First-principles data

crystal & space group & system & functional & remark & result \\
\hline
Hf$_{2}$CuGa (1 1 0) & No. 225 & 6.9 Å film & HSE & - & electron work function 4.29 eV \\
CdIn$_{2}$Se$_{4}$ & No. 121 & neutral In on the Cd site ($\mathrm{In_{Cd}}$), 28-atom cell, from the pure elements & HSE & doubtful: it includes the strain energy of another functional's geometry & energy of formation 1.13 eV \\
Mg3Y3PtCuZn & P3 & neutral Mg vacancy, 27-atom cell, from the pure elements & GGA-PBEsol & - & energy of formation 1.67 eV \\
Ta4Mo & I4/m & (100) surface, 10.9 Å film & EAM (force field) & - & γ$_{surf}$ 2.38 J m⁻² \\